Crystal  Symmetry  Case  Method  Remark  Result  measured
NbN  I41md  (110) slab, 5.1 Å film  PBEsol  -  ionisation energy 3.08 eV  -
Sr2PbO4-type Cd2SnO4  -  (010) slab, 10.0 Å film  LDA  -  ionisation energy 6.32 eV  -
fluorite CdF2  -  (110) slab, 3.8 Å film  r2SCAN+D3(BJ)  -  ionisation energy 8.14 eV  CdF2 (Fm-3m): ionisation energy 11.7 eV (photoemission threshold, Ar-sputtered and annealed surface, UPS)
ZrSn2S6  -  neutral vacancy on the tin sublattice (V_Sn) in a sheet, 27-atom cell  PBE  -  calculated largest spacing between adjacent energy levels near the Fermi level 0.945 eV; calculated energy of the lowest unoccupied state relative to the highest occupied state 0.945 eV  -
NaYF4  R-3m  (11-20) slab, 5.9 Å film  PBEsol  -  conduction band minimum below the vacuum level 2.14 eV  -
Al2CS  R3m  (11-20) slab, 3.5 Å film  r²SCAN  -  conduction band minimum below the vacuum level 2.80 eV  -
Zr5Al2C3  R-3m  neutral C vacancy (site 2 of 2), 30-atom cell, from the pure elements  PET-OMat-S (machine-learned potential)  -  formation enthalpy 2.84 eV  -
C40 CrSi2  P6222  rhenium substituting for chromium (Re_Cr), 1 in 9  r²SCAN  -  total magnetization of the cell 1.002 μB; highest spin moment of any atom 0.563 μB  -
beta-InGaO3  -  (100) slab, 12.7 Å film  PBE  -  calculated minimum direct band gap 1.929 eV  bulk InGaO3 (β-Ga2O3 type, C2/m): band gap 3.3 eV (approximate)
InGe14Si3  P31m  close pair  r²SCAN  doubtful: the reference from which the result counts may be unsound  defect pairing energy (negative when pairing is favourable) 0.460 eV  -
Ba2MgInSiGe  Cm  -  revPBE+D3(BJ)  -  DOS within ~0.4 eV of EF 0.467 states/eV per atom  -
Mg5Zn2O7  I4/mmm  gallium substituting for magnesium (Ga_Mg) (site 1 of 3), 10% Ga  PBE  -  unit-cell parameter a 3.036 Å; c-axis lattice parameter 30.31 Å; average bond length at the dopant site (6 nearest neighbors) 2.182 Å; volume change per atom 2.151 %  -
CoSn2  I4/mcm  (101) slab, 10.2 Å film  PBE  doubtful: it includes the strain energy of another functional's geometry  surface energy σ 0.67 J m-2  -
Pb3S2Se  I4/mmm  (110) slab, 12.2 Å film  HSE06@PBE  -  conduction band minimum below the vacuum level 3.19 eV  -
Mg10CdPb  P-62m  (10-10) surface, 9.5 Å film  LDA  doubtful: it includes the strain energy of another functional's geometry  surface energy σ 0.85 J m-2  -
C15 NaAu2  -  gallium substituting for gold (Ga_Au), 1 in 16  PBE  doubtful: the k-mesh, or the interpolation on it, may be too coarse  DOS within ~0.4 eV of EF 0.278 states/eV per atom  -